Formula & Symmetry & System & Theory & Result \\
\hline
LiNbB4 & P6/mmm & spin-orbit: if heavy & r2SCAN & logarithmic mean energy of the phonons that couple 48.0 meV; product of λ and the phonons' mean square energy in r2SCAN, with any correction for spin-orbit coupling 582 meV² \\
Ti4SiC3 MAX phase & - & - & PBEsol & logarithmic mean energy of the phonons that couple 34.1 meV; London penetration depth without defects 62 nm; coherence length without defects 1019 nm; product of λ and the phonons' mean square energy 729 meV² \\
scandium dodecaboride & I-42m & spin-orbit: if heavy & r2SCAN & logarithmic mean energy of the phonons that couple 29.5 meV; London penetration depth without defects in r2SCAN, with any correction for spin-orbit coupling 54 nm; coherence length without defects in r2SCAN, with any correction for spin-orbit coupling 312 nm; spread of the superconducting gap over the Fermi surface in r2SCAN, with any correction for spin-orbit coupling 35 %; product of λ and the phonons' mean square energy in r2SCAN, with any correction for spin-orbit coupling 1121 meV² \\
fluorite-type copper dialuminide & - & spin-orbit: if heavy & r2SCAN & logarithmic mean energy of the phonons that couple 26.4 meV; product of λ and the phonons' mean square energy in r2SCAN, with any correction for spin-orbit coupling 255 meV² \\
Ta4N5 & I4/m & - & PBEsol & logarithmic mean energy of the phonons that couple 20.0 meV; London penetration depth without defects 47 nm; coherence length without defects 139 nm; spread of the superconducting gap over the Fermi surface 47 %; product of λ and the phonons' mean square energy 783 meV² \\
Ru4ZnSi3 & P4/nbm & spin-orbit: if heavy & r2SCAN & logarithmic mean energy of the phonons that couple 22.2 meV; product of λ and the phonons' mean square energy in r2SCAN, with any correction for spin-orbit coupling 161 meV² \\
CuRhSe4 & P21/c & spin-orbit: if heavy & r2SCAN & logarithmic mean energy of the phonons that couple 15.8 meV; London penetration depth without defects in r2SCAN, with any correction for spin-orbit coupling 112 nm; coherence length without defects in r2SCAN, with any correction for spin-orbit coupling 1470 nm; product of λ and the phonons' mean square energy in r2SCAN, with any correction for spin-orbit coupling 138 meV² \\
Ti5C4H & I4/m & spin-orbit: if heavy & r2SCAN & logarithmic mean energy of the phonons that couple 42.7 meV; London penetration depth without defects in r2SCAN, with any correction for spin-orbit coupling 65 nm; coherence length without defects in r2SCAN, with any correction for spin-orbit coupling 325 nm; spread of the superconducting gap over the Fermi surface in r2SCAN, with any correction for spin-orbit coupling 70 %; product of λ and the phonons' mean square energy in r2SCAN, with any correction for spin-orbit coupling 1173 meV² \\
CaNb2CN2 & P63/mmc & - & PBEsol & logarithmic mean energy of the phonons that couple 28.1 meV; London penetration depth without defects 72 nm; coherence length without defects 148 nm; spread of the superconducting gap over the Fermi surface 23 %; product of λ and the phonons' mean square energy 841 meV² \\
NaLiC12 & Pmmm & spin-orbit: if heavy & r2SCAN & logarithmic mean energy of the phonons that couple 90.6 meV; London penetration depth without defects in r2SCAN, with any correction for spin-orbit coupling 43 nm; coherence length without defects in r2SCAN, with any correction for spin-orbit coupling 437 nm; spread of the superconducting gap over the Fermi surface in r2SCAN, with any correction for spin-orbit coupling 9 %; product of λ and the phonons' mean square energy in r2SCAN, with any correction for spin-orbit coupling 7603 meV² \\
LiSi3B2 & Cm & spin-orbit: if heavy & r2SCAN & logarithmic mean energy of the phonons that couple 28.8 meV; London penetration depth without defects in r2SCAN, with any correction for spin-orbit coupling 68 nm; coherence length without defects in r2SCAN, with any correction for spin-orbit coupling 41 nm; spread of the superconducting gap over the Fermi surface in r2SCAN, with any correction for spin-orbit coupling 40 %; product of λ and the phonons' mean square energy in r2SCAN, with any correction for spin-orbit coupling 1347 meV² \\
Zr2H3S2 & R3m & spin-orbit: if heavy & r2SCAN & logarithmic mean energy of the phonons that couple 23.4 meV; London penetration depth without defects in r2SCAN, with any correction for spin-orbit coupling 104 nm; coherence length without defects in r2SCAN, with any correction for spin-orbit coupling 5 nm; spread of the superconducting gap over the Fermi surface in r2SCAN, with any correction for spin-orbit coupling 52 %; product of λ and the phonons' mean square energy in r2SCAN, with any correction for spin-orbit coupling 2195 meV² \\
vanadium disilicide & Fddd & spin-orbit: if heavy & r2SCAN & logarithmic mean energy of the phonons that couple 33.7 meV; product of λ and the phonons' mean square energy in r2SCAN, with any correction for spin-orbit coupling 366 meV² \\
TiVC2 & R-3m & - & PBEsol & logarithmic mean energy of the phonons that couple 40.8 meV; London penetration depth without defects 50 nm; coherence length without defects 169 nm; spread of the superconducting gap over the Fermi surface 66 %; product of λ and the phonons' mean square energy 1254 meV² \\
silicon dicarbide & P42/mmc & - & r2SCAN & logarithmic mean energy of the phonons that couple 65.3 meV; product of λ and the phonons' mean square energy in r2SCAN 1434 meV² \\
NbAl3B8 & P6/mmm & - & r2SCAN & logarithmic mean energy of the phonons that couple 42.1 meV; London penetration depth without defects in r2SCAN 42 nm; coherence length without defects in r2SCAN 216 nm; spread of the superconducting gap over the Fermi surface in r2SCAN 35 %; product of λ and the phonons' mean square energy in r2SCAN 1637 meV² \\
rock-salt ScSe & Fm-3m & spin-orbit: if heavy & r2SCAN & logarithmic mean energy of the phonons that couple 8.0 meV; London penetration depth without defects in r2SCAN, with any correction for spin-orbit coupling 51 nm; coherence length without defects in r2SCAN, with any correction for spin-orbit coupling 31 nm; spread of the superconducting gap over the Fermi surface in r2SCAN, with any correction for spin-orbit coupling 62 % \\
V2RuSi & Ama2 & - & PBEsol & logarithmic mean energy of the phonons that couple 27.3 meV; London penetration depth without defects 52 nm; coherence length without defects 1510 nm; product of λ and the phonons' mean square energy 326 meV² \\
LiMg3Ti2B12 & P6mm & spin-orbit: if heavy & r2SCAN & logarithmic mean energy of the phonons that couple 59.5 meV; London penetration depth without defects in r2SCAN, with any correction for spin-orbit coupling 58 nm; coherence length without defects in r2SCAN, with any correction for spin-orbit coupling 92 nm; spread of the superconducting gap over the Fermi surface in r2SCAN, with any correction for spin-orbit coupling 207 %; product of λ and the phonons' mean square energy in r2SCAN, with any correction for spin-orbit coupling 2300 meV² \\
Ti4VC5 & I4/m & spin-orbit: if heavy & r2SCAN & logarithmic mean energy of the phonons that couple 39.1 meV; London penetration depth without defects in r2SCAN, with any correction for spin-orbit coupling 56 nm; coherence length without defects in r2SCAN, with any correction for spin-orbit coupling 330 nm; spread of the superconducting gap over the Fermi surface in r2SCAN, with any correction for spin-orbit coupling 60 %; product of λ and the phonons' mean square energy in r2SCAN, with any correction for spin-orbit coupling 1114 meV² \\
NiCu3Be4 & Im-3m & spin-orbit: if heavy & r2SCAN & logarithmic mean energy of the phonons that couple 26.5 meV; London penetration depth without defects in r2SCAN, with any correction for spin-orbit coupling 27 nm; coherence length without defects in r2SCAN, with any correction for spin-orbit coupling 7096 nm; product of λ and the phonons' mean square energy in r2SCAN, with any correction for spin-orbit coupling 459 meV² \\
ScBe2B & Cmcm & spin-orbit: if heavy & r2SCAN & logarithmic mean energy of the phonons that couple 29.7 meV; London penetration depth without defects in r2SCAN, with any correction for spin-orbit coupling 51 nm; coherence length without defects in r2SCAN, with any correction for spin-orbit coupling 168 nm; spread of the superconducting gap over the Fermi surface in r2SCAN, with any correction for spin-orbit coupling 78 %; product of λ and the phonons' mean square energy in r2SCAN, with any correction for spin-orbit coupling 951 meV² \\
ScTi4N5 & I4/m & spin-orbit: if heavy & r2SCAN & logarithmic mean energy of the phonons that couple 34.3 meV; London penetration depth without defects in r2SCAN, with any correction for spin-orbit coupling 41 nm; coherence length without defects in r2SCAN, with any correction for spin-orbit coupling 49 nm; spread of the superconducting gap over the Fermi surface in r2SCAN, with any correction for spin-orbit coupling 39 %; product of λ and the phonons' mean square energy in r2SCAN, with any correction for spin-orbit coupling 1260 meV² \\
Ti3P2Se & P63/mmc & - & r2SCAN & logarithmic mean energy of the phonons that couple 20.9 meV; product of λ and the phonons' mean square energy in r2SCAN 193 meV² \\
ScZrC2 & R-3m & spin-orbit: if heavy & r2SCAN & logarithmic mean energy of the phonons that couple 44.2 meV; London penetration depth without defects in r2SCAN, with any correction for spin-orbit coupling 39 nm; coherence length without defects in r2SCAN, with any correction for spin-orbit coupling 335 nm; spread of the superconducting gap over the Fermi surface in r2SCAN, with any correction for spin-orbit coupling 86 %; product of λ and the phonons' mean square energy in r2SCAN, with any correction for spin-orbit coupling 1076 meV² \\
Th2CN & R-3m & - & PBEsol & logarithmic mean energy of the phonons that couple 26.4 meV; London penetration depth without defects 51 nm; coherence length without defects 302 nm; spread of the superconducting gap over the Fermi surface 39 %; product of λ and the phonons' mean square energy 505 meV² \\
Ti4NbO5 & C2/m & spin-orbit: if heavy & r2SCAN & logarithmic mean energy of the phonons that couple 25.4 meV; London penetration depth without defects in r2SCAN, with any correction for spin-orbit coupling 122 nm; coherence length without defects in r2SCAN, with any correction for spin-orbit coupling 14 nm; spread of the superconducting gap over the Fermi surface in r2SCAN, with any correction for spin-orbit coupling 78 %; product of λ and the phonons' mean square energy in r2SCAN, with any correction for spin-orbit coupling 833 meV² \\
Y3CO & C2/m & spin-orbit: if heavy & r2SCAN & logarithmic mean energy of the phonons that couple 25.5 meV; London penetration depth without defects in r2SCAN, with any correction for spin-orbit coupling 86 nm; coherence length without defects in r2SCAN, with any correction for spin-orbit coupling 1291 nm; product of λ and the phonons' mean square energy in r2SCAN, with any correction for spin-orbit coupling 390 meV² \\
Hf5VC6 & C2/m & - & r2SCAN & logarithmic mean energy of the phonons that couple 20.5 meV; London penetration depth without defects in r2SCAN 65 nm; coherence length without defects in r2SCAN 86 nm; spread of the superconducting gap over the Fermi surface in r2SCAN 32 %; product of λ and the phonons' mean square energy in r2SCAN 816 meV² \\
Y2NiBeSi2 & Pmm2 & spin-orbit: if heavy & r2SCAN & logarithmic mean energy of the phonons that couple 21.0 meV; product of λ and the phonons' mean square energy in r2SCAN, with any correction for spin-orbit coupling 259 meV² \\
LiBe3Al4B4 & P-43m & spin-orbit: if heavy & r2SCAN & logarithmic mean energy of the phonons that couple 48.3 meV; product of λ and the phonons' mean square energy in r2SCAN, with any correction for spin-orbit coupling 710 meV² \\
Sc3TcC4 & Immm & - & r2SCAN & logarithmic mean energy of the phonons that couple 46.4 meV; London penetration depth without defects in r2SCAN 88 nm; coherence length without defects in r2SCAN 967 nm; spread of the superconducting gap over the Fermi surface in r2SCAN 123 %; product of λ and the phonons' mean square energy in r2SCAN 1258 meV² \\